First-principles data

tetragonal RhPt2Zn3 (P4/mmm) was studied in r2SCAN, where its computed band gap equals 0.00 eV.